[B3LYP] YMnO3 in P63cm: lattice constant a = 6.179 Å, lattice constant c = 11.469 Å; vs expt.: a = 6.135, c = 11.414 Å (hexagonal, single crystal, 298 K, single-crystal X-ray diffraction)
[DFT-LDA] antifluorite Na2Se: lattice constant a = 6.645 Å; vs expt.: a = 6.823 Å (antifluorite)